Calculated properties

polar orthorhombic (Pca2_1) ZrO<sub>2</sub>, La on 6.25% of cation sites, compensating O vacancies on 1.56% of O sites, uncompensated O vacancies on 1.56% of O sites, stress-free, one quasi-random Zr30La2O62 cell by r2SCAN (remark: not checked against measurements) -> lattice parameter a 5.310 Å, b 5.092 Å, c-axis lattice parameter 5.138 Å
germanium (100) surface in the 2×1 reconstruction with one hydrogen atom at each end of every dimer, etch step (*Ge)2(*GeH)GeH + HCl(g) → (*Ge)2(*GeH)GeCl + H2(g) (HCl replacing H), 1.28 nm² cell by transition-state theory on RPBE//r2SCAN+rVV10 (remark: r2SCAN+rVV10 missed its lab check on barriers) -> base-10 logarithm of the reaction rate in s⁻¹ per unoccupied site, starting from the gaseous reactant at 1 Torr and 25 °C -19.9, base-10 logarithm of the reaction rate in s⁻¹ per unoccupied site, starting from the gaseous reactant at 1 Torr and 250 °C -9.7, base-10 logarithm of the reaction rate in s⁻¹ per unoccupied site, starting from the gaseous reactant at 1 Torr and 600 °C -4.1
one N atom replacing one O atom in amorphous In-Ga-Zn oxide (In:Ga:Zn atomic ratio 3:2:1), at an O site originally bonded to Ga at 1.98 Å, Ga at 2.11 Å, In at 2.12 Å, In at 2.19 Å by DD-PBE0 (remark: a learned potential made the glass; not checked against measurements, and a related check on crystals missed; one site in one model) -> E<sub>CBM</sub> - E(−1/+1) 1.45 eV, E(−1/+1) - E<sub>VBM</sub> 1.81 eV
tetragonal (P42/nmc) HfO<sub>2</sub> doped with 6.25 at.% Ce (cation basis), stress-free, one quasi-random Hf30Ce2O64 cell by r2SCAN+rVV10 (remark: this method missed its lab check; functionals disagree widely) -> mean static dielectric constant at fixed strain 73.6, lowest eigenvalue of the clamped static dielectric tensor 18.4, intermediate principal static κ at fixed strain 98.5, ε<sub>max</sub>^S (static, largest principal value) 103.9
hydrogenated amorphous silicon nitride (SiN:H) with 20% H (modelled as Si44N62H26), one H2O molecule, at one cell's bottleneck, in a ring of 9 Si and 9 N atoms, centred 1.4 Å from the nearest atom of the undisturbed glass, closest contact H to N 1.49 Å by r2SCAN+rVV10 (remark: the glass is a bond-switching model; for the intact gas, which may also react with the glass) -> jump distance 3.5 Å, net displacement of the most displaced host atom in the barrier-crossing event 0.9 Å, energy barrier for that single jump from its higher-energy side at coarser settings 0.74 eV, single-hop migration barrier from the deeper site (coarser settings) 1.23 eV
single Cu adatom on clean ZrN(100) by transition-state theory on RPBE with r2SCAN+rVV10's prefactor (remark: the same calculation in r2SCAN+rVV10 missed its lab check on barriers; the program warned about an electronic state; only a scale, as the barrier is under 3 kT) -> per-path rate constant for hopping in the lowest-barrier direction at 25 °C 5e+11 s⁻¹, per-path rate constant for hopping in the lowest-barrier direction at 100 °C 6.3e+11 s⁻¹, per-path rate constant for hopping in the lowest-barrier direction at 250 °C 8.1e+11 s⁻¹, per-path rate constant for hopping in the lowest-barrier direction at 400 °C 9.4e+11 s⁻¹
hexagonal Zr<sub>4</sub>Al<sub>3</sub> (space group P6/mmm, #191) by PBEsol (remark: not checked against measurements) -> EPC constant λ 0.350, transport e-ph coupling strength in the a direction, λ<sub>tr</sub>,a 0.341, c-axis transport electron–phonon coupling constant 0.377, logarithmically averaged phonon energy ħω_log 19.0 meV
M-phase (P21/c) HfO<sub>2</sub> (010) film with 3 layers of metal ions and vacuum on both sides, bare by PBEsol on r2SCAN+rVV10 geometries (remark: not checked against measurements; it may have no barrier to the lower form; only metastable) -> surface energy (mean of both faces) 2.16 J m-2, energy difference E − E<sub>m</sub> (m: bulk monoclinic P21/c phase) 1186.1 meV per cation, absolute electrostatic potential energy difference between the vacuum regions on either side of the slab 0.00 eV
cubic Cu<sub>2</sub>HfIn (space group Fm-3m, #225), r2SCAN structure by PBEsol + Boltzmann transport with a constant mean free path (remark: not checked against measurements) -> Δρ<sub>⊥</sub>/ρ<sub>0</sub> (orbital, averaged over three axes, Bλ = 100 T·nm) 0.23 %, Δρ<sub>⊥</sub>/ρ<sub>0</sub> (orbital, averaged over three axes, Bλ = 1000 T·nm) 11 %, orbital Δρ<sub>∥</sub>/ρ<sub>0</sub> averaged over three axes at Bℓ = 100 T·nm 0.29 %, orbital Δρ<sub>∥</sub>/ρ<sub>0</sub> averaged over three axes at Bℓ = 1000 T·nm 13 %
fcc Ir(001)/O/fcc Ir(001) junction with 6.8 O atoms per nm², listed from the bottom up, close-packed rows parallel by r2SCAN (remark: an idealized interface) -> σ<sub>Bader</sub>(O) -5.6 e/nm²
isolated Na⁰–In⁰ atom pair, lowest electronic state found, the interaction energy over the bare nuclei's repulsion by scalar-relativistic r2SCAN (remark: not checked against measurements) -> screening function at an interatomic distance of 0.2 Å 0.252, screening function at an interatomic distance of 0.25 Å 0.194, screening function at an interatomic distance of 0.3 Å 0.153, screening function at an interatomic distance of 0.35 Å 0.125, screening function at an interatomic distance of 0.4 Å 0.102, screening function at an interatomic distance of 0.45 Å 0.0831
CO* → C* + O* on Al/Sc-terminated Al<sub>3</sub>Sc(111) by r2SCAN+rVV10//rev-vdW-DF2 (remark: the same calculation in rev-vdW-DF2 missed its lab check; no saddle, as the path falls straight to the products) -> E<sub>a</sub> along the proposed path (from the adsorbed reactant) 0.33 eV, E<sub>max</sub> of the proposed path vs. gas-phase reactant -0.82 eV